Calculated properties

Formula	Symmetry	Theory	Energy per unit area required to peel a layer from the bulk [meV/Å^2]
HfTe2	P-3m1	vdW-DF-cx	25.7